Simulation summary

HSE06 gives monoclinic FeSbSe (010) [P2₁/c] (thickness t = 12.1 Å) an electron affinity χ of 4.3 eV. r2SCAN predicts that rhombohedral CaHgBr₂ (112̄0) [R3̄m] (thickness t = 6.2 Å) has an electron affinity χ of 2.0 eV. r2SCAN gives the (100) surface of In5P4As [I-4] (14.0 Å film) an electron affinity χ of 3.5 eV. LDA predicts that trigonal ordered Mg₀.₂₅Cd₀.₂₅Zn₀.₅Te (112̄0) [P3m1] (thickness t = 11.0 Å) has an electron affinity χ of 3.9 eV. MS0 predicts that cubic Rb₃RhH₆ (110) [Fm3̄m] (thickness t = 6.1 Å) has an electron affinity χ of 1.0 eV. HSE12 predicts that the (11-20) surface of BeCd3S2Te2 [R3m] (6.3 Å film) has an electron affinity χ of 3.5 eV. LDA gives an ultrathin sheet of ordered ScSBr₀.₅I₀.₅ (remark: doubtful) an electron affinity χ of 4.4 eV. HSE06 gives monoclinic CoI₂O₆ (100) [P2₁] (thickness t = 10.8 Å) an electron affinity χ of 3.2 eV. rVV10 predicts that a sheet of W2S3Te [C2/m] (3 layers) (remark: doubtful) has an electron affinity χ of 4.6 eV. r2SCAN+D3(BJ)-ATM+SOC predicts that trigonal BaCa₂P₂ (101̄1) [P3̄m1] (thickness t = 7.2 Å) has an electron affinity χ of 1.4 eV. PBEsol gives monoclinic ordered Ga₀.₂Al₀.₈As₀.₄Sb₀.₆ (010) [Cm] (thickness t = 4.2 Å) an electron affinity χ of 3.8 eV. HSE06 gives cubic K₂Pt (111) [Fm3̄m] (thickness t = 8.6 Å) an electron affinity χ of 1.3 eV. PBEsol gives tetragonal lithia (001) [P4₂/mnm] (thickness t = 9.2 Å) an electron affinity χ of 1.8 eV. HSE06 gives the (10-10) surface of AlSiO3 [P-31m] (16.4 Å film) an electron affinity χ of 1.6 eV. LDA gives tetragonal Tl₂SeBr₆ (101) [I4/m] (thickness t = 17.7 Å) an electron affinity χ of 5.0 eV. HISS gives orthorhombic ordered Sc₀.₅In₀.₅N (100) [Pmma] (thickness t = 11.3 Å) an electron affinity χ of 3.4 eV. MGGAC gives the (100) surface of MgCdSSe [Pmn21] (8.3 Å film) an electron affinity χ of 3.4 eV. mTASK predicts that the (010) surface of InGa2P2Sb [Imm2] (8.2 Å film) has an electron affinity χ of 3.3 eV. HSE06 predicts that the (11-20) surface of InGa3P3As [R3m] (9.9 Å film) has an electron affinity χ of 4.0 eV. LDA predicts that tetragonal ScGeTaO₆ (100) [P4₂nm] (thickness t = 9.3 Å) has an electron affinity χ of 5.7 eV. HSE06 gives the (110) surface of FrGaSSe [P-1] (10.6 Å film) an electron affinity χ of 2.2 eV. r2SCAN predicts that tetragonal La₂Pd₂O₅ (101) [P4₂/m] (thickness t = 8.5 Å) has an electron affinity χ of 3.7 eV. HSEsol predicts that trigonal KCrOsO₆ (112̄0) [P312] (thickness t = 10.2 Å) (remark: not the ground state; doubtful: this k-mesh is coarse for a metal) has an electron affinity χ of 5.9 eV. HISS gives orthorhombic BiAsS₃ (010) [Pnma] (thickness t = 7.5 Å) an electron affinity χ of 3.9 eV. HSE06 predicts that tetragonal CaYSe₂F (100) [P4/nmm] (thickness t = 5.9 Å) (remark: doubtful: the cell's symmetry or starting geometry may have kept it from a lower structure) has an electron affinity χ of 4.7 eV. HISS gives tetragonal BaCrS₂ (100) [P4/nmm] (thickness t = 6.8 Å) (remark: doubtful) an electron affinity χ of 2.5 eV. HSE06 gives tetragonal Na₂AgAsS₄ (100) [I4̄] (thickness t = 3.5 Å) an electron affinity χ of 3.4 eV. r2SCAN gives tetragonal HfZrN₂O (100) [I4mm] (thickness t = 6.0 Å) an electron affinity χ of 2.1 eV. HSE06 gives the neutral point defect Va_Se in a sheet of CaMgP₂Se₆ (periodic cell with 30 atoms) (remark: doubtful) an electron affinity χ of 3.7 eV. mBEEF predicts that triclinic Rb₂AgPS₄ (100) [P1̄] (thickness t = 11.5 Å) has an electron affinity χ of 1.5 eV. MS-PBEl predicts that tetragonal FrNaH₂ (100) [P4/nmm] (thickness t = 4.5 Å) has an electron affinity χ of 0.5 eV. HSE06 gives the (100) surface of AgCuIn2Te4 [I-42m] (6.3 Å film) an electron affinity χ of 4.3 eV.